{"formula": "amorphous ternary oxide containing gallium and zinc in a mole ratio of 1 to 1", "case": "O atom (neighbours Ga at 1.91 Å (which has 5 O), Zn at 1.96 Å (4 O), Zn at 1.97 Å (4 O), Zn at 2.29 Å (4 O)), defect-free, melt-quenched sample 3, broadened by 1 eV, energy scale aligned to the experimental peak of ZnO", "xc": "r2SCAN with half a core hole", "remark": "not checked against measurements; a learned potential made the glass", "peak photoabsorption cross section in the single-peaked O K-edge spectrum [Mb]": 1.45}
{"formula": "amorphous ternary oxide containing gallium and zinc in a mole ratio of 1 to 5", "case": "O atom (of a hydroxyl; neighbours Ga at 1.93 Å (which has 4 O), Zn at 2.07 Å (4 O), Zn at 2.31 Å (5 O); H at 0.969 Å; 0.97 Å from the defect) at interstitial H (charge +1; as a hydroxyl; nearest metals Ga at 2.5 Å, Zn at 2.6 Å, Zn at 2.9 Å, Zn at 2.9 Å and Zn at 3.0 Å), smeared by 1 eV, energy axis anchored to the peak position measured for ZnO", "xc": "r2SCAN with half a core hole", "remark": "not checked against measurements; a learned potential made the glass", "peak absorption cross section at the oxygen K edge (1st peak out of 2) [Mb]": 1.32, "O K-edge absorption cross section at the 2nd of 2 peaks [Mb]": 1.19}
{"formula": "amorphous ternary oxide containing indium and zinc in a mole ratio of 1 to 3", "case": "O atom (neighbours Zn at 1.96 Å (which has 4 O), Zn at 2.00 Å (5 O), In at 2.10 Å (5 O), In at 2.47 Å (6 O)), defect-free, melt-quenched sample 7, broadened by 1 eV, energy scale aligned to the experimental peak of ZnO", "xc": "r2SCAN with half a core hole", "remark": "not checked against measurements; a learned potential made the glass", "peak absorption cross section at the oxygen K edge (1st peak out of 3) [Mb]": 1.11, "O K-edge absorption cross section at the 2nd of 3 peaks [Mb]": 1.12, "maximum cross-section of the 3rd of 3 peaks in the O K-edge absorption spectrum [Mb]": 0.51}
{"formula": "a-In–Ga–Zn–O with cation ratio In:Ga:Zn = 1:4:1", "case": "O atom (neighbours Ga at 1.83 Å (which has 5 O), Ga at 1.86 Å (4 O), Zn at 2.06 Å (5 O)), defect-free, melt-quenched sample 1, broadened by 1 eV, energy scale aligned to the experimental peak of ZnO", "xc": "LAK with a full core hole on r2SCAN geometries", "remark": "not checked against measurements; a learned potential made the glass", "peak absorption cross section at the oxygen K edge (1st peak out of 2) [Mb]": 1.03, "O K-edge absorption cross section at the 2nd of 2 peaks [Mb]": 0.81}